{"formula": "Nb2 Se3 Te1", "sg": "P6̄m2", "xc": "HSE06+D3(BJ)", "bulk modulus [GPa]": 58}
{"formula": "Al1 Cu2 V1", "sg": "Fm3̄m", "xc": "GGA-PBEsol", "bulk modulus [GPa]": 154}
{"formula": "L12 Pd₃Cu", "xc": "vdW-DF2", "bulk modulus [GPa]": 117}
{"formula": "Co1 Ir4", "sg": "R3̄m", "xc": "PET-OMat-S (machine-learned potential)", "bulk modulus [GPa]": 295}